Calculated properties

Crystal  Symmetry  Functional  Formation enthalpy [eV atom⁻¹]
LiTlCoS2  I-4m2  r²SCAN  -0.75